mBJ predicts that oxygen-site nitrogen (4-fold site) in PbZrBa₂O₆ (space group I4/m) (16.7% N doping) has a total spin magnetic moment of the cell of 1 μ_B and a largest on-site spin moment of 0.587 μ_B.

DFT (LDA) predicts that a neutral nitrogen-on-silicon antisite in ordered Ge₁.₅Si₁.₅N₄ (space group P6̄) (calculated in a cell of 28 atoms) (remark: doubtful) has a total spin magnetic moment of the cell of 0.394 μ_B and a largest on-site spin moment of 0.085 μ_B.

AM05 gives the neutral cadmium vacancy in CdMg₂O₃ (space group I4/mmm) (calculated in a cell of 30 atoms) (remark: doubtful: the moment doesn't fit the electron count, so bands are partly filled on this k-mesh) a total spin magnetic moment of the cell of 0.963 μ_B and a largest on-site spin moment of 0.101 μ_B.

DFT-PBE predicts that the neutral indium vacancy in rh-indium sesquioxide (calculated in a cell of 30 atoms) has a total spin magnetic moment of the cell of 3 μ_B and a largest on-site spin moment of 0.535 μ_B.

PBE+D3(BJ) predicts that a neutral W vacancy (site 1 of 3) in W3MoSSe7 (space group P3m1) (36-atom cell) (remark: doubtful) has a total spin magnetic moment of the cell of 0.440 μ_B and a largest on-site spin moment of 0.048 μ_B.

DFT-PBE predicts that gallium-site cadmium in ordered Al₁.₅Ga₀.₅O₃ (space group R3) (1 in every 4 substituted) has a total spin magnetic moment of the cell of 1 μ_B and a largest on-site spin moment of 0.103 μ_B.

DFT-r2SCAN gives a neutral native lutetium interstitial in ScLuSi₂O₇ (space group C2) (calculated in a cell of 33 atoms) a total spin magnetic moment of the cell of 1 μ_B and a largest on-site spin moment of 0.164 μ_B.

DFT-PBE predicts that nitrogen-site carbon (site 6 of 6) in Ga₅InN₆ (space group Pm) (8.33% C doping) (remark: doubtful) has a total spin magnetic moment of the cell of 0.126 μ_B and a largest on-site spin moment of 0.027 μ_B.

DFT-PBEsol gives nitrogen-site silicon (site 1 of 3) in Sc₄YN₅ (space group R3̄m) (1 in every 15 substituted) (remark: doubtful) a total spin magnetic moment of the cell of 0.150 μ_B and a largest on-site spin moment of 0.027 μ_B.

DFT-r2SCAN predicts that scandium-site magnesium in thortveitite (scandium pyrosilicate) (25% Mg doping) has a total spin magnetic moment of the cell of 1 μ_B and a largest on-site spin moment of 0.187 μ_B.

DFT-PBE gives the neutral nitrogen vacancy (site 4 of 4) in AlIn₅N₆ (space group R3) (calculated in a cell of 24 atoms) (remark: doubtful) a total spin magnetic moment of the cell of 0.119 μ_B and a largest on-site spin moment of 0.028 μ_B.

DFT-PBE predicts that sulfur-site phosphorus (next to 4 Zn) in ordered Cd₀.₄Zn₀.₆S₀.₆Se₀.₄ (space group Cm) (1 in every 9 substituted) (remark: doubtful) has a total spin magnetic moment of the cell of 0.476 μ_B and a largest on-site spin moment of 0.058 μ_B.

DFT-PBEsol predicts that the neutral cadmium vacancy in Zn₂CdO₃ (space group Cmc2₁) (calculated in a cell of 24 atoms) (remark: doubtful: the moment doesn't fit the electron count, so bands are partly filled on this k-mesh) has a total spin magnetic moment of the cell of 1.468 μ_B and a largest on-site spin moment of 0.321 μ_B.

DFT-PBEsol predicts that the neutral aluminum vacancy in ordered Al₀.₇₅In₀.₂₅N (space group P4̄3m) (calculated in a cell of 32 atoms) has a total spin magnetic moment of the cell of 3 μ_B and a largest on-site spin moment of 0.214 μ_B.

DFT-PBE predicts that selenium-site bismuth (site 3 of 4) in ordered W₀.₇₅Mo₀.₂₅Se₂ (space group Pmm2) (1 in every 16 substituted) (remark: doubtful: the moment doesn't fit the electron count, so bands are partly filled on this k-mesh) has a total spin magnetic moment of the cell of 0.714 μ_B and a largest on-site spin moment of 0.198 μ_B.

DFT-PBE gives hafnium-site copper (site 1 of 2) in ordered Hf₀.₇₅Zr₀.₂₅O₂ (space group I4̄2m) (1 in every 6 substituted) a total spin magnetic moment of the cell of 1 μ_B and a largest on-site spin moment of 0.351 μ_B.

DFT-PBE gives Ta substituting for Ti (site 1 of 2) in HfZrTi2S8 (space group Pm) (1 in 4) (remark: doubtful: the moment doesn't fit the electron count, so bands are partly filled on this k-mesh) a total spin magnetic moment of the cell of 0.845 μ_B and a largest on-site spin moment of 0.331 μ_B.

DFT-PBEsol predicts that oxygen-site nitrogen (site 1 of 2) in ordered Ga₁.₅Al₀.₅O₃ (space group R3) (16.7% N doping) has a total spin magnetic moment of the cell of 1 μ_B and a largest on-site spin moment of 0.573 μ_B.

PBE+D3(BJ) predicts that the neutral magnesium vacancy (site 2 of 3) in ZnMg₅O₆ (space group C2/m) (calculated in a cell of 36 atoms) has a total spin magnetic moment of the cell of 2 μ_B and a largest on-site spin moment of 0.272 μ_B.

DFT-PBE gives sulfur-site bromine (site 3 of 3) in SnHf₂S₆ (space group P3̄m1) (1 in every 24 substituted) (remark: doubtful) a total spin magnetic moment of the cell of 0.166 μ_B and a largest on-site spin moment of 0.044 μ_B.

DFT-PBEsol predicts that a neutral native scandium interstitial in bixbyite scandium(III) oxide (calculated in a cell of 40 atoms) (remark: doubtful) has a total spin magnetic moment of the cell of 0.999 μ_B.

DFT-HSE06 gives aluminum-site germanium in MgGaAlO₄ (space group R3m) (1 in every 4 substituted) (remark: doubtful) a total spin magnetic moment of the cell of 0.500 μ_B and a largest on-site spin moment of 0.161 μ_B.

DFT-r2SCAN predicts that a neutral Mg vacancy (site 1 of 2) in Mg4GeSiO8 (space group P3m1) (28-atom cell) has a total spin magnetic moment of the cell of 2 μ_B and a largest on-site spin moment of 0.357 μ_B.

DFT-PBE gives the neutral oxygen vacancy in gaspéite (nickel(II) carbonate) (calculated in a cell of 30 atoms) a total spin magnetic moment of the cell of 0.001 μ_B and a largest on-site spin moment of 1.555 μ_B.